Calculated properties

- LiCoMnO4 (Imma): r2SCAN+U net magnetic moment μ 0.00 μB per atom